DFT results

We ran TASK on interstitial H near the interface of amorphous Al2O3 on SnO(001) (0.4 Å inside a-Al2O3 from interface 1, coordinated by 1 O (q = +1) or 1 Sn (q = -1)) (remark: one site in one model; its depth differs with its charge; the same calculation in HSE06 missed its lab check) and found that its transition level above valence band of SnO (+1/-1) is 0.43 eV.